Formula & System & Theory & Remark & Hf 4f7/2 binding energy shift relative to the substrate peak [eV] \\
\hline
amorphous HfO₂ surface at a coverage of 6.7 F atoms per nm² & surface Hf atom (bonded to 5 O and F, and to Ru of the adsorbate; 3.3 Å below the adsorbate-free surface's top heavy atom) beside intact adsorbed RuCp2, at a coverage of 0.84/nm² & HSE06 ΔSCF on r2SCAN+rVV10 geometries & its lab check passed, but had no case like this; one small patch, and a learned potential made the glass; the surface is metastable, as it has a lower form; less sure for a transition metal in a compound & 0.74 \\